[RPA@r²SCAN on r²SCAN+rVV10 geometries] layered hexagonal (held flat) ZnS, stress-free (remark: not checked against measurements): total energy difference with respect to the wurtzite phase = 323.7 meV per formula unit
[LDA] zinc blende GaN co-doped with 16.7% Zn and 16.7% Sn on the cation sites, 0 GPa, Ga32Zn8Sn8N48 quasirandom supercell, single configuration (remark: not checked against measurements): total energy difference with respect to the wurtzite phase = -11.1 meV per formula unit
[r²SCAN+rVV10] zinc blende AlN with C on 2.08% of the anion sites and O on 2.08% of the anion sites, no applied stress or strain, modeled with an Al48CN46O cell (remark: not checked against measurements): total energy difference with respect to the wurtzite phase = 49.6 meV per formula unit
[HSE06 on r²SCAN+rVV10 geometries] layered hexagonal AlN co-doped with 8.33 cat% B and 8.33 cat% Gd, held flat, 0 GPa, Al40B4Gd4N48 quasirandom supercell, single configuration (remark: not checked against measurements): total energy difference with respect to the wurtzite phase = 280.2 meV per formula unit
[HSE06 on r²SCAN+rVV10 geometries] Ga/Lu co-doped rocksalt AlN with 4.17% Ga and 4.17% Lu on the cation sites, 0 GPa, Al44Ga2Lu2N48 quasirandom supercell, single configuration (remark: the same calculation in r2SCAN+rVV10 missed its lab check): total energy difference with respect to the wurtzite phase = 335.2 meV per formula unit
[LDA] layered hexagonal Al0.75Sc0.25N (layers constrained to be planar) co-doped with 2.08% Be on the cation sublattice and 2.08% O on the anion sublattice, 0 GPa, Al35Sc12BeN47O quasirandom supercell, single configuration (remark: not checked against measurements): total energy difference with respect to the wurtzite phase = 71.7 meV per formula unit
[LDA] cation-deficient rocksalt ZnO with 12.5% Ga and 6.25% compensating vacancies on the cation sublattice, 0 GPa, Zn39Ga6O48 quasirandom supercell, single configuration (remark: the same calculation in r2SCAN+rVV10 missed its lab check): total energy difference with respect to the wurtzite phase = 113.8 meV per formula unit
[r2SCAN] layered hexagonal GaN co-doped with 4.17 cat% Li and 4.17 cat% P, held flat, 0 GPa, Ga44Li2P2N48 quasirandom supercell, single configuration (remark: not checked against measurements): total energy difference with respect to the wurtzite phase = 461.3 meV per formula unit
[PBEsol] Be/Ge co-doped rocksalt AlN with 8.33% Be and 8.33% Ge on the cation sites, 0 GPa, Al40Be4Ge4N48 quasirandom supercell, single configuration (remark: the same calculation in r2SCAN+rVV10 missed its lab check): total energy difference with respect to the wurtzite phase = 296.8 meV per formula unit
[PBEsol] zinc blende AlN with In on 12.5% of the cation sites and La on 12.5% of the cation sites, stress-free, one quasi-random Al36In6La6N48 cell (remark: not checked against measurements): total energy difference with respect to the wurtzite phase = 46.4 meV per formula unit
[LDA] zinc blende AlN co-doped with 12.5% Be and 12.5% Hf on the cation sites, 0 GPa, Al36Be6Hf6N48 quasirandom supercell, single configuration (remark: not checked against measurements): total energy difference with respect to the wurtzite phase = 42.5 meV per formula unit
[LDA] zinc blende AlN with Zn on 4.17% of the cation sites and Sn on 4.17% of the cation sites, stress-free, one quasi-random Al44Zn2Sn2N48 cell (remark: not checked against measurements): total energy difference with respect to the wurtzite phase = 47.3 meV per formula unit
[HSE06 on r²SCAN+rVV10 geometries] Y-substituted AlN in the rocksalt structure (Y cation-site fraction 8.33%), 0 GPa, Al44Y4N48 quasirandom supercell, single configuration (remark: the same calculation in r2SCAN+rVV10 missed its lab check): total energy difference with respect to the wurtzite phase = 300.1 meV per formula unit
[HSE06 on r²SCAN+rVV10 geometries] zinc blende GaN co-doped with 25% Be and 25% Si on the cation sites, 0 GPa, Ga24Be12Si12N48 quasirandom supercell, single configuration (remark: not checked against measurements): total energy difference with respect to the wurtzite phase = -11.1 meV per formula unit
[HSE06 on r²SCAN+rVV10 geometries] layered hexagonal (held flat) GaN with Ca on 8.33% of the cation sites and Nb on 4.17% of the cation sites, stress-free, one quasi-random Ga42Ca4Nb2N48 cell (remark: not checked against measurements): total energy difference with respect to the wurtzite phase = 378.5 meV per formula unit
[r2SCAN] zinc blende ZnO co-doped with 16.7% Na and 16.7% Y on the cation sites, 0 GPa, Zn32Na8Y8O48 quasirandom supercell, single configuration (remark: not checked against measurements): total energy difference with respect to the wurtzite phase = 31.2 meV per formula unit